Formula  Space group  Case  Method  Remark  Result
Ag9In2Sn  P2/m  -  DFT-PBEsol  -  density of states within about 0.4 eV of the Fermi level 0.293 states/eV per atom
Ca2Mn2N  P4/mmm  +1% biaxial strain in the (001) plane  DFT-PBEsol  -  density of states within about 0.4 eV of the Fermi level 0.855 states/eV per atom
FeCr2O4  Fd-3m  -  DFT (LDA)  doubtful  density of states within about 0.4 eV of the Fermi level 0.499 states/eV per atom; spin polarisation near the Fermi level 79.87 %
GaBNAs  P3m1  -  rev-vdW-DF2  -  density of states within about 0.4 eV of the Fermi level 0.262 states/eV per atom
NbMoN2  P-6  on the lattice of HfMoN2  DFT-PBEsol  -  density of states within about 0.4 eV of the Fermi level 0.565 states/eV per atom
MoVSe4  Pc  on the lattice of ZrVSe4  DFT-PBE  -  density of states within about 0.4 eV of the Fermi level 0.742 states/eV per atom; spin polarisation near the Fermi level 30.83 %; largest spin moment on one atom 1.607 μB
ZrTiSn2Se8  P2/m  -  PBE+D3(BJ)  -  density of states within about 0.4 eV of the Fermi level 0.303 states/eV per atom
LiFe6SnGe3  R3m  -2.4% biaxial strain in the (0001) plane  DFT-PBE  -  density of states within about 0.4 eV of the Fermi level 0.760 states/eV per atom; spin polarisation near the Fermi level -39.91 %; largest spin moment on one atom 1.937 μB; energy relative to the unstrained cell 12.87 meV/atom; mean in-plane stress, positive in tension -5.824 GPa
low-temperature Ni3Sn2  -  -1% biaxial strain in the (001) plane  DFT-PBEsol  -  density of states within about 0.4 eV of the Fermi level 0.550 states/eV per atom; energy relative to the unstrained cell 2.605 meV/atom; mean in-plane stress, positive in tension -2.896 GPa
Ti3CoSi8  Pm-3m  -  DFT-PBE  -  density of states within about 0.4 eV of the Fermi level 0.657 states/eV per atom
Y3FeB7  Cmcm  -  WC  -  density of states within about 0.4 eV of the Fermi level 0.277 states/eV per atom
TaNbO4  P21/c  +3% uniaxial strain along [100]  DFT-PBEsol  -  density of states within about 0.4 eV of the Fermi level 0.441 states/eV per atom; energy relative to the unstrained cell 5.944 meV/atom; uniaxial stress, positive in tension 5.742 GPa
Pt8GeSi7  Pm  +1.5% shear strain between [100] and [001]  DFT-PBE  -  density of states within about 0.4 eV of the Fermi level 0.254 states/eV per atom
TaWS4  Cm  +3.6% uniaxial strain along [100]  DFT-PBE  doubtful: the average over energy may be far from the value at the Fermi level itself, and can even change the other way  density of states within about 0.4 eV of the Fermi level 0.316 states/eV per atom
HfVO4  Pmc21  -  optB86b-vdW  -  density of states within about 0.4 eV of the Fermi level 0.227 states/eV per atom; spin polarisation near the Fermi level 76.10 %; largest spin moment on one atom 1.001 μB
HfNbV2O8  P2/m  -  DFT (LDA)  -  density of states within about 0.4 eV of the Fermi level 0.558 states/eV per atom; spin polarisation near the Fermi level 81.42 %; largest spin moment on one atom 1.266 μB